Computed values

crystal	case	functional	remark	result
interstitial molecular N₂ in amorphous In-Ga-Zn-O with In:Ga:Zn of 2:1:2	next to a void, where at charge 0 it settles as molecular N₂, both N atoms lacking metal bonds, Fermi level at the bottom of the conduction band, N₂ gas as the reference state	r2SCAN	a learned potential made the glass; not checked against measurements; without dispersion; one site in one model; includes a lasting rearrangement of the glass	E_f (q = 0) 1.27 eV
H interstitial in amorphous In-Ga-Zn-O (In:Ga:Zn = 2:3:1)	mean over 4 sites with 3 In around the hydroxyl's O, Fermi level at the conduction band minimum, against ½H2	HSE06	a learned potential made the glass; not checked against measurements	E_f (q = +1) -0.51 eV
interstitial O near the a-Al₂O₃/a-In₃GaZn₂O₈ interface	2.4 Å into the amorphous In3GaZn2O8 from interface 1, bonded to 2 Ga + 1 O at charge +2, bonded to 2 Ga + 1 Zn at charge -2, Fermi level at the VBM of amorphous In3GaZn2O8, against O2 molecules	r2SCAN	one site in one model; its depth differs with its charge; not checked against measurements	E_f (q = -1) 2.15 eV
Al(C₂H₅)₂ adsorbate on Al/Cu-terminated θ-phase CuAl₂(101)	-	r2SCAN+rVV10//rev-vdW-DF2	the same calculation in rev-vdW-DF2 missed its lab check	ΔEf (vs. Al(s), CH₄(g), H₂(g)) 2.20 eV
CHC on the (100) surface of iridium	-	rev-vdW-DF2	this method missed its lab check	formation energy referenced to gas-phase CH₄ and H₂ 1.64 eV
C vacancy (V_C) near the SiO₂/4H-SiC(11̄00) interface	0.2 Å into the 4H-SiC from interface 1, at a site bonded to 1 O + 3 Si, Fermi level at the VBM of 4H-SiC, against graphite	HSE06	one site in one model; the defect moves or rebonds away from this site; its rebonding leaves an atom further out short of a bond; not converged with the cell's size; not checked against measurements	E_f (q = -2) 5.55 eV
SiH₂I adsorbed on the CH₂CHCH₂-precovered Si-terminated CoSi₂(111) surface (6.3 CH₂CHCH₂/nm²)	lateral cell area: 1.12 nm²	rev-vdW-DF2	this method missed its lab check on clean surfaces; the surface itself rearranges; the layer rearranges into a higher form than its reference, and a lower one may exist; the search may have missed a lower arrangement of the layer	E_f [SiH₄(g)/HI(g)/H₂(g) reference] 0.22 eV; change in E_ads with respect to the pristine surface (positive = less strongly bound) 2.02 eV
CHCHCHCCHCH on the (100) surface of rhodium	-	optB88-vdW//rev-vdW-DF2	the same calculation in rev-vdW-DF2 missed its lab check	formation energy referenced to gas-phase CH₄ and H₂ 4.85 eV
atomic O adsorbed on Ru(0001) precovered with 11.8 F per nm²	1.02 nm² cell	optB88-vdW//rev-vdW-DF2	the same calculation in rev-vdW-DF2 missed its lab check on clean surfaces	formation energy referenced to gas-phase H₂O and H₂ 0.45 eV; change in E_ads with respect to the pristine surface (positive = less strongly bound) 1.14 eV
interstitial O near the a-HfO₂/a-InGaZnO₄ interface	3.8 Å into the amorphous HfO2 from interface 1, bonded to 3 Hf at charge +2, bonded to 1 Ga + 2 Hf + 1 In at charge -2, Fermi level at the VBM of amorphous InGaZnO4, against O2 molecules	r2SCAN	one site in one model; its depth differs with its charge; not checked against measurements	E_f (q = -2) 2.69 eV
adsorbed H atom on the Si-terminated NiSi₂(111) surface precovered with 15.6 Ni atoms/nm²	lateral cell area: 1.15 nm²	optB88-vdW//rev-vdW-DF2	the same calculation in rev-vdW-DF2 missed its lab check on clean surfaces	H₂(g)-referenced formation energy 0.06 eV; change in E_ads with respect to the pristine surface (positive = less strongly bound) 0.36 eV
SiHI₂ adsorbed on an IrSi(011) slab (axes b < a < c), Si-terminated and precovered with 8.9 Cl per nm²	lateral cell area: 1.57 nm²	optB88-vdW//rev-vdW-DF2	the same calculation in rev-vdW-DF2 missed its lab check on clean surfaces	E_f [HI(g)/SiH₄(g)/H₂(g) reference] -2.26 eV
Al(CH₃) adsorbed on Al/Ni-terminated NiAl(110) precovered with 5.3 Al(CH₃) per nm²	lateral cell area: 0.94 nm²	r2SCAN+rVV10//rev-vdW-DF2	the same calculation in rev-vdW-DF2 missed its lab check on clean surfaces	ΔEf (vs. Al(s), CH₄(g), H₂(g)) -0.41 eV; change in E_ads with respect to the pristine surface (positive = less strongly bound) -0.02 eV
an O vacancy near the interface of Al2O3 on In-terminated InAs(001)	1.8 Å into the amorphous Al2O3 from interface 2, the lower cation-terminated (001) face of InAs against Al2O3, at a site bonded to 3 Al, Fermi level at the VBM of InAs, against O2 molecules	HSE06	one site in one model; the defect moves or rebonds away from this site; not converged with the cell's size; a lower structure may be missing; not checked against measurements	E_f (q = +2) 0.73 eV
H adsorbed at the Ni termination of δ-Ni₂Si(100) (b < a < c axis convention) in the presence of 5.7 pre-adsorbed Cl per nm²	lateral cell area: 1.05 nm²	r2SCAN+rVV10//rev-vdW-DF2	the same calculation in rev-vdW-DF2 missed its lab check on clean surfaces	H₂(g)-referenced formation energy -0.39 eV; change in E_ads with respect to the pristine surface (positive = less strongly bound) -0.05 eV
adsorbed Ta atom on the Al-terminated Al₃Ta(110) surface precovered with 2.9 I atoms/nm²	lateral cell area: 1.4 nm²	r2SCAN+rVV10//rev-vdW-DF2	the same calculation in rev-vdW-DF2 missed its lab check on clean surfaces; an adsorbed state may be short-lived	E_f vs. bulk Ta 0.86 eV; change in E_ads with respect to the pristine surface (positive = less strongly bound) -1.55 eV
near-interfacial V_Si center in an Al₂O₃-on-Si(001) stack	0.4 Å into the Si from interface 2, the lower (001) face of Si against Al2O3, at a site bonded to 2 O + 2 Si, Fermi level at the VBM of Si, against Si	HISS	one site in one model; includes a wider rearrangement of the stack; not checked against measurements	E_f (q = -2) 5.40 eV
OH adsorbed on Si-terminated tetragonal WSi2(112) precovered with 12.9 O per nm²	1.24 nm² cell	r2SCAN+rVV10//rev-vdW-DF2	the same calculation in rev-vdW-DF2 missed its lab check on clean surfaces; the surface itself rearranges; the layer rearranges into a higher form than its reference, and a lower one may exist; may include a further rebuilding of the surface	formation energy referenced to gas-phase H₂O and H₂ -1.98 eV; change in E_ads with respect to the pristine surface (positive = less strongly bound) -0.44 eV
AlH(CH₃O)/D0_23-ZrAl₃(110) (Al-terminated)	-	optB88-vdW//rev-vdW-DF2	the same calculation in rev-vdW-DF2 missed its lab check	formation energy w.r.t. Al(s) + CH₄(g) + H₂O(g) + H₂(g) -1.05 eV
oxygen interstitial (O_i) in amorphous Ga-Zn oxide with Ga:Zn = 2:1	at a site where it rests at charge 0 as a peroxide ion, with O bonded to Ga at 1.96 Å, Zn at 2.02 Å, and O bonded to Zn at 1.98 Å, Ga at 1.98 Å, Fermi level at the conduction band minimum, against ½O2	HSE06	a learned potential made the glass; not checked against measurements, and a related check on crystals missed; one site in one model; includes a lasting rearrangement of the glass	E_f (q = -2) -2.18 eV
Hf(cyclo[CCHCHCHCH])Cp(NH)Cl adsorbed on Hf/N-terminated HfN(100)	-	optB88-vdW//rev-vdW-DF2	the same calculation in rev-vdW-DF2 missed its lab check	formation energy relative to Hf(s), CH₄(g), HCl(g), NH₃(g) and H₂(g) 4.10 eV
SiFN(CH3)2 adsorbed on Si/Ti-terminated C54-TiSi2(131) (axes a < b < c)	-	r2SCAN+rVV10//rev-vdW-DF2	the same calculation in rev-vdW-DF2 missed its lab check	formation energy referenced to gas-phase CH₄, NH₃, SiH₄, HF and H₂ -1.60 eV
CH₃CCHC adspecies on the Al termination of Ni₂Al₃(101̄1)	-	RPBE//rev-vdW-DF2	the same calculation in rev-vdW-DF2 missed its lab check	formation energy referenced to gas-phase CH₄ and H₂ 4.56 eV
interstitial chlorine in amorphous InGaZnO₄ quenched at 270 K/ps	site where the defect resides as a chloride anion in charge state -1, Cl coordinated by Zn (2.38 Å), Zn (2.40 Å) and In (2.75 Å), Fermi level at the conduction band minimum, relative to ½Cl₂	r2SCAN	a learned potential made the glass; not checked against measurements; one site in one model	E_f (q = -1) -1.06 eV
Ge on Hf's site near the interface of monoclinic HfO2(001) on amorphous SiO2	0.5 Å into the monoclinic HfO2 from interface 2, at a site bonded to 7 O, Fermi level at the VBM of monoclinic HfO2, against Ge and hcp Hf	HSE06	one site in one model; includes a wider rearrangement of the stack; a hybrid's energy for a metal is a doubtful reference; not checked against measurements	E_f (q = +1) 5.42 eV
a Si vacancy near the interface of HfO2/SiO2 on Si0.5Ge0.5(001) strained to Si	7.4 Å into the Si0.5Ge0.5 from interface 1, the upper (001) face of Si0.5Ge0.5 against SiO2, at a site bonded to 4 Si, Fermi level at the VBM of Si0.5Ge0.5, against Si	r2SCAN	one site in one model; a nearby site is lower; a lower state of another sort isn't counted; not checked against measurements	E_f (q = 0) 3.63 eV
Ru(PF3) adsorbed on Al/Ru-terminated RuAl(110)	-	r2SCAN+rVV10//rev-vdW-DF2	the same calculation in rev-vdW-DF2 missed its lab check; the slab's lower magnetic state isn't used	formation energy w.r.t. Ru(s) + HF(g) + PH₃(g) + H₂(g) -1.58 eV
atomic H adsorbed on Si-terminated tetragonal MoSi₂(112) precovered with 6.5 CH₃ per nm²	lateral cell area: 1.24 nm²	optB88-vdW//rev-vdW-DF2	the same calculation in rev-vdW-DF2 missed its lab check on clean surfaces; the surface itself rearranges; an adsorbed state may be short-lived; the layer has a lower arrangement that the search missed; may include a further rebuilding of the surface	H₂(g)-referenced formation energy -0.35 eV; change in E_ads with respect to the pristine surface (positive = less strongly bound) 0.18 eV
interstitial Ga near the interface of amorphous HfO2 on amorphous InGaZn4O7	4.0 Å into the amorphous InGaZn4O7 from interface 2, bonded to 5 O at charge +3, Fermi level at the VBM of amorphous InGaZn4O7, against α-Ga	HSE06	one site in one model; includes a wider rearrangement of the stack; not converged with the cell's size; a hybrid's energy for a metal is a doubtful reference; not checked against measurements	E_f (q = +3) -8.66 eV
interstitial O near the interfaces of the Si(001)/SiO₂/HfO₂ stack	0.6 Å into the Si from interface 1, the upper (001) face of Si against SiO2, bonded to 2 Si at charge 0, Fermi level at the VBM of Si, against O2 molecules	HISS	one site in one model; the defect moves or rebonds away from this site; not converged with the cell's size; not checked against measurements	E_f (q = 0) -4.79 eV
Al(CH₃) adsorbed on the Al/Rh-terminated (110) surface of RhAl precovered with Al at 15.8 nm⁻²	lateral cell area: 1.01 nm²	optB88-vdW//rev-vdW-DF2	the same calculation in rev-vdW-DF2 missed its lab check on clean surfaces; the surface itself rearranges	ΔEf (vs. Al(s), CH₄(g), H₂(g)) 0.18 eV; change in E_ads with respect to the pristine surface (positive = less strongly bound) 1.21 eV
AlH(CH3) adsorbed on Al-terminated γ-TiAl(110) precovered with 4.4 N(CH3)2 per nm²	1.37 nm² cell	RPBE//rev-vdW-DF2	the same calculation in rev-vdW-DF2 missed its lab check on clean surfaces; the layer rearranges into a higher form than its reference, and a lower one may exist	reaction energy for formation from Al(s) and CH₄(g) 0.24 eV; change in E_ads with respect to the pristine surface (positive = less strongly bound) 0.22 eV